DFT results

formula & symmetry & system & functional & maximum power factor per unit relaxation time (PF/τ) at room temperature [×10¹⁰ W/(m K² s)] & maximum power factor per unit relaxation time (PF/τ) at 600 K [×10¹⁰ W/(m K² s)] & maximum power factor per unit relaxation time (PF/τ) at 900 K [×10¹⁰ W/(m K² s)] \\
\hline
strontium nitride iodide & R-3m, no. 166 & free carriers (electrons) & HSE06 + SOC & 13 & 36 & 62 \\